compound & case & method & shortest F-Rh distance from the solute [Å] & Bader charge of the F solute [e] & Voronoi volume of the F solute [Å³] \\
\hline
F at the fcc Rh Σ5 (310)[001] symmetric tilt GB & most stable site, one solute atom per 0.91 nm² & DFT (r2SCAN) & 2.09 & -0.69 & 12.9 \\